Computed values

Hf3Ge3N8 (R3) by PET-OMAD-S (machine-learned potential) → formation energy per atom -0.78 eV per atom
Pt2GeSi (Pmc21) by PET-OMat-S (machine-learned potential) → formation energy per atom -0.55 eV per atom
S1 Se1 W1 (P-6m2) by r²SCAN+rVV10 → formation energy per atom -0.77 eV per atom
Cd4S3Se (P3m1) by r²SCAN+SOC → formation energy per atom -0.80 eV per atom
Ba2NF (P-3m1) by DFT (PBE) → formation energy per atom -1.76 eV per atom
Cd2 Cl3 Cs2 I3 (P-4m2) by DFT (PBE) → formation energy per atom -1.24 eV per atom
F2 H1 Tl1 (P4/mmm) by DFT (PBE) → formation energy per atom -1.02 eV per atom
InAlAsSb (Pmm2) by DFT (PBE) (remark: doubtful: it includes the strain energy of another functional's geometry) → formation energy per atom 0.09 eV per atom
Re1 Se2 Te6 W3 (Pm) by optB88-vdW → formation energy per atom -0.07 eV per atom
SnO2 (P6222) by PBE+D3(BJ) → formation energy per atom -1.28 eV per atom [lab value: SnO2 (tetragonal, P42/mnm): formation enthalpy -580.7 kJ/mol (298 K)]
S2 Se2 Sn1 Ta1, 2D form by DFT (PBEsol) → formation energy per atom -0.48 eV per atom
CuInSe2 (P-4m2) by WC → formation energy per atom -0.41 eV per atom [lab value: CuInSe2 (I-42d): formation enthalpy -200 kJ/mol]